{"compound": "monoclinic O7P2Sr2", "space_group": "C2/m", "method": "HSE06", "crystallographic density Dx [g cm⁻³]": 3.562, "average distance from each atom to its closest neighbor [Å]": 1.699, "a-axis length [Å]": 7.157, "length of lattice vector b [Å]": 9.635, "unit-cell parameter c [Å]": 4.790, "β (conventional cell) [degrees]": 99.72, "experimental value": "O7P2Sr2 (α, Pna21): density = 3.65 g/cm³ (X-ray)"}
{"compound": "BeInAlSe2S2", "space_group": "C2", "method": "r2SCAN", "crystallographic density Dx [g cm⁻³]": 3.916, "average distance from each atom to its closest neighbor [Å]": 2.233, "a-axis length [Å]": 7.694, "length of lattice vector b [Å]": 10.38, "unit-cell parameter c [Å]": 5.501, "β (conventional cell) [degrees]": 134.0}
{"compound": "tetragonal silver cadmium zirconium oxide (Ag2CdZrO4)", "space_group": "I-4", "method": "r2SCAN", "crystallographic density Dx [g cm⁻³]": 6.093, "average distance from each atom to its closest neighbor [Å]": 2.095, "a-axis length [Å]": 5.152, "unit-cell parameter c [Å]": 9.924, "mean distance between the silver site and the 4 closest atoms [Å]": 2.353}
{"compound": "rhombohedral rubidium gold hydride (Rb2AuH)", "space_group": "R-3m", "method": "HSE06", "crystallographic density Dx [g cm⁻³]": 4.278, "average distance from each atom to its closest neighbor [Å]": 3.219, "a-axis length [Å]": 4.592, "unit-cell parameter c [Å]": 23.53, "mean distance between the rubidium site and the 6 closest atoms [Å]": 3.305}